First-principles data

Within r²SCAN, Ba3FeRuZnO9 (P3m1, #156) (remark: not the ground state) is found to have a formation energy from the elements of -2.1 eV/atom.
Cu2Au2In5Sn3 (Fmm2) was studied in HSE06, where its formation energy from the elements equals -0.1 eV/atom.
Within MACE-MPA-0 (machine-learned potential), ZrCuSn (Pnma, #62) is found to have a formation energy from the elements of -0.4 eV/atom.
Cu3Sn (Pm-3m, #221) was studied in HSE06 (remark: doubtful: it includes the strain energy of another functional's geometry), where its formation energy from the elements equals 0.0 eV/atom. As measured, Cu3Sn (ε) has a formation enthalpy of -33 kJ/mol (298 K).
Within PBEsol, Ga4P3Bi (P-43m, #215) is found to have a formation energy from the elements of -0.2 eV/atom.
Ti4MnCo5 (P4/mmm, #123) was studied in SevenNet-0 (machine-learned potential), where its formation energy from the elements equals -0.4 eV/atom.
Within PBEsol, CaWF6 (Fm-3m, #225) is found to have a formation energy from the elements of -2.9 eV/atom.
Within SevenNet-l3i5 (machine-learned potential), Al8N4As3P (Cm, #8) is found to have a formation energy from the elements of -0.7 eV/atom.
Within r²SCAN, Cs2AgAuCl6 (I4/mmm) is found to have a formation energy from the elements of -1.3 eV/atom.
Sc5In2Al (I4/mmm, #139) was studied in PBEsol, where its formation energy from the elements equals -0.4 eV/atom.
Within HSE06, ScNiAl2 (Cmcm, #63) (remark: doubtful: it includes the strain energy of another functional's geometry) is found to have a formation energy from the elements of -0.7 eV/atom.
MgCdZnS3 (P63mc, #186) was studied in PET-OMAD-S (machine-learned potential), where its formation energy from the elements equals -0.9 eV/atom.
Within r²SCAN, a sheet of FeNiSe4 (C2/m) (1 layer) (remark: doubtful: it includes the strain energy of another functional's geometry) is found to have a formation energy from the elements of -0.2 eV/atom.
Within PET-OMat-S (machine-learned potential), Zr3NbN4 (R-3m, #166) is found to have a formation energy from the elements of -1.6 eV/atom.
monoclinic tantalum ditelluride (C2/m, #12) was studied in HSE06+D3(BJ), where its formation energy from the elements equals -0.5 eV/atom.
Within MACE-MPA-0 (machine-learned potential), Zr2Nb2Ta4Si3Ge (I4mm, #107) is found to have a formation energy from the elements of -0.6 eV/atom.